* (101) surface of α-cristobalite SiO₂ with 4.9 Q³ silanols/nm², band of the torsion of OH bonded to Si (mixed with the torsion of NH2 bonded to N; 3 modes per cell) at the reacting site after the step O-MoCl4* + N2H4 → O-MoCl3(NHNH2)* + HCl (earlier: MoCl5 binds at O-H and loses Cl as HCl), 1.6 nm² cell: rev-vdW-DF2 (remark: not checked against measurements; the product may have lower forms; less sure, as it couples to atoms that were held) infrared intensity per cell for polarization perpendicular to the surface 46 km/mol